{"compound": "Hf2Ni6Ge", "space_group": "P-3m1", "method": "r²SCAN", "average volume of hafnium atoms by Bader partitioning [Å³]": 13.1, "average volume of nickel atoms by Bader partitioning [Å³]": 12.9, "average volume of germanium atoms by Bader partitioning [Å³]": 14.1}
{"compound": "Al2Ru3Ta", "space_group": "P4/mmm", "method": "r²SCAN", "imaginary part of the interband dielectric function at 0.5 eV": 15, "imaginary part of the interband dielectric function at 0.75 eV": 6.9, "imaginary part of the interband dielectric function at 1 eV": 5.4, "imaginary part of the interband dielectric function at 1.25 eV": 7.0, "imaginary part of the interband dielectric function at 1.5 eV": 8.8, "imaginary part of the interband dielectric function at 2 eV": 18}